{"formula": "hydrogen interstitial (H_i) in the vicinity of the monolayer WS₂/a-HfO₂ interface", "case": "z = 5.6 Å into a-HfO₂ (z = 0 at interface 2), nearest bonded atoms 1 O at q = +1 and 3 Hf at q = -1", "xc": "HISS", "remark": "one site in one model; a metastable level in HSE06; the H stays a proton, with its electrons on the stack's own atoms; the same calculation in HSE06 missed its lab check", "transition level above valence band of monolayer WS2 (0/-1) [eV]": 0.78}